PBEsol+DMFT run on rhombohedral Ba4TiRu3O12 in R-3m, at 7.5 GPa finished: long-time d-shell moment in the paramagnet (maximum over sites) = 1.109 Bohr magnetons, maximum short-time (τ = 0) d-shell moment = 1.798 Bohr magnetons, quasiparticle mass renormalization = 2.475
RPA@r2SCAN run on cubic SrMoS3 in Pm-3m finished: ΔH_f = -1.16 eV/atom
TASK run on orthorhombic MgVO3 in Cmcm finished: highest spin magnetic moment among all atomic sites = 1.126 Bohr magnetons
DFT-PBEsol run on monoclinic TaCu5 in C2/m finished: Debye temperature from elastic constants = 318.6 K
DFT-r2SCAN run on orthorhombic CaAu2SiS4 in I222, on the lattice of SrAu2SiS4 finished: calculated band gap = 1.46 eV
SOGGA run on orthorhombic ordered Zr0.5Ti0.5TaNb2Ge2 in Pmm2 (remark: doubtful: it includes the strain energy of another functional's geometry) finished: ΔH_f = -0.52 eV/atom
DFT-r2SCAN run on α-UH2O4, +1% biaxial strain in the (100) plane finished: calculated min. direct gap = 2.250 eV
DFT-r2SCAN run on cubic HfAgCuAl in F-43m finished: compression modulus = 140 GPa